{"compound": "bare W(110) vs. amorphous Si3N4, NH2 and NH densities 4.3 and 4.3 nm⁻²", "system": "initial uptake of MoCl5 after the inhibitor N,N-dimethylaniline (100 Pa; a full layer wherever it stays), precursor at 10 Pa", "method": "transition-state theory on optB88-vdW//r²SCAN+rVV10 (no better than guessing on published processes)", "remark": "r2SCAN+rVV10 missed its lab check on sticking probabilities; first steps on ideal surfaces, not a film's selectivity; one patch of a glass that a learned potential made; the limits are for a further step that takes 1 s or no time; the slab has a lower form; this approach missed its lab check on selectivity; uptake on Si3N4 may be too high; uptake on W(110) may be too high", "lower limit of log10 of the uptake-rate ratio W(110)/Si3N4 at 550 °C": -3.2, "log10(uptake rate on W(110) / uptake rate on Si3N4) at 550 °C, upper limit": 0.4}